Simulation summary

ωB97M-V/SMD//B3LYP-D4 predicts that the aqueous cleavage of the Ga-N bond of [Ga(OH)3-NH2]⁻ (a cluster model of GaN in an alkali) by HCl (3 further explicit waters, etchant at 1 mol/L, its parts already together, a path on which the metal first binds the new group) (remark: this method missed its lab check; the metal has fewer neighbors than in many solids, so may react far more easily than its film; the metal may hold too few waters; ωB97M-V's barriers on metals are below measured ones) has a ΔG‡(25 °C, largest rise from reactants or any earlier minimum) of 30.9 kJ mol⁻¹ and a log10 of the pseudo-first-order Eyring rate constant per bond in s⁻¹ at 25 °C and 1 mol/L preassociated etchant of 7.4. r²SCAN-D4/SMD//B3LYP-D4 predicts that the aqueous cleavage of the Si-N bond of Si(NHSiH3)(OSiH3)(OH)-NHSiH3 (a cluster model of silicon oxynitride) by acid hydrolysis with H3O⁺ (3 further explicit waters, etchant at 1 mol/L, a second alternative to the lowest path found, associative path) (remark: this method missed its lab check; ωB97M-V's Si-N barriers are far below those from measured etch rates) has a ΔG‡(25 °C, largest rise from reactants or any earlier minimum) of 50.6 kJ mol⁻¹. ωB97M-V/SMD//B3LYP-D4 gives the cleavage of the Si–N bond of the silicon nitride cluster model Si(NH₂)₂(OH)-N(SiH₃)₂ by HF in aqueous solution (extra explicit waters: 3, etchant: 1 M, mechanism: associative) (remark: this method missed its lab check; probably overstates the barrier, as another protonated group would leave first; another path, with a much lower barrier, may be taken instead; ωB97M-V's Si-N barriers are far below those from measured etch rates) a ΔG‡(25 °C, largest rise from reactants or any earlier minimum) of 74.4 kJ mol⁻¹ and a base-10 logarithm of the per-bond Eyring rate in s⁻¹ at 25 °C and an etchant concentration of 1 mol L⁻¹ of -0.2. ωB97M-V/SMD//B3LYP-D4 predicts that the breaking of the B–O bond in the [B(OH)₂F-OSiH₃]⁻ cluster model of borosilicate glass by aqueous OH⁻ (1 M etchant, +3 explicit H2O, dissociative route) (remark: this method missed its lab check; continuum solvation is poor at so high a charge) has a ΔG‡(25 °C, largest rise from reactants or any earlier minimum) of 79.9 kJ mol⁻¹, a base-10 logarithm of the per-bond Eyring rate in s⁻¹ at 25 °C and an etchant concentration of 1 mol L⁻¹ of -1.2 and a log10 of the dilute-limit bimolecular TST rate constant per bond in M⁻¹ s⁻¹ at 25 °C of -1.2.